{"compound": "the reaction Mo(C2H5)F2* → Mo(C2H5)F* + F* on Mo(110)", "method": "rev-vdW-DF2", "remark": "this method missed its lab check; the saddle has no imaginary mode on a rigid slab", "activation energy (Ea) relative to the adsorbed reactant state [eV]": 0.45}